Calculated properties

DFT (PBEsol) run on Cs2Pb2Se4Sr (C2/m, monoclinic) finished: hole conductivity effective mass (directional harmonic mean) = 0.952 m_e, G_VRH = 9.53 GPa, Young's modulus E in the Hill approximation = 24.59 GPa, Hill-averaged Poisson ratio = 0.291, longitudinal wave speed cL in a polycrystal = 2.387 km s⁻¹
DFT (r2SCAN) run on Rb2Na2TiTe4 (C222) finished: hole conductivity effective mass (directional harmonic mean) = 0.924 m_e, ω_max(Γ) of the simulation cell = 288.1 cm^-1